| Crystal | System | Theory | Remark | Harmonic vibrational frequency (intensity-weighted average) [cm⁻¹] |
|---|---|---|---|---|
| low-cristobalite SiO2(101) (single-silanol coverage: 4.9 nm⁻²) | band of the antisymmetric N-C stretch of CH2 bonded to C and N (mixed with the rock of CH3 bonded to C; 3 modes per cell) at the reacting site after the step O-H* + Hf(NEt2)4 → O-Hf(NEt2)3* + HNEt2, 1.6 nm² surface cell | PBEsol | such values missed their lab check in r2SCAN+rVV10; the product may have lower forms | 1137 |